Ca4Fe9O17 [P1] was studied in r²SCAN+U (remark: the magnetic order is undecided), where its magnetization M equals 0.00 μB per atom.
Within DFT (r2SCAN), sulvanite-type Cu$_3$NbTe$_4$ is found to have a magnetization M of 0.00 μB per atom.
Within r²SCAN+rVV10, Sr$_2$Fe$_2$O$_5$ [Pbam, #55] is found to have a magnetization M of 0.00 μB per atom.
Li$_2$Mn$_2$C$_{12}$O$_{12}$·2H$_2$O [P2$_1$/c, #14] was studied in DFT (r2SCAN), where its magnetization M equals 0.00 μB per atom.
Within DFT (r2SCAN), HgGaSbTe [Pmn2$_1$, #31] is found to have a magnetization M of 0.00 μB per atom.
CoMoSeO6 [P21] was studied in r²SCAN+U+rVV10, where its magnetization M equals 0.00 μB per atom.
Within DFT (r2SCAN), SmPtCd [P$\bar{6}$2m, #189] (remark: 4f moments left out) is found to have a magnetization M of 0.00 μB per atom.
Cu$_3$ZnV$_4$O$_{14}$ [P1, #1] was studied in r²SCAN+U (remark: the magnetic order is undecided), where its magnetization M equals 0.05 μB per atom.
Mg$_2$Si$_5$N$_8$ [P2$_1$, #4] was studied in DFT (r2SCAN), where its magnetization M equals 0.00 μB per atom.
SrAlSiN$_3$ [Cc, #9] was studied in hybrid DFT (HSE06), where its magnetization M equals 0.00 μB per atom.
Within DFT (r2SCAN), Rb$_2$NpF$_6$ [Cmcm, #63] is found to have a magnetization M of 0.00 μB per atom.
Within r²SCAN+rVV10, Ca$_6$Sn$_2$O [Fm$\bar{3}$m, #225] is found to have a magnetization M of 0.00 μB per atom.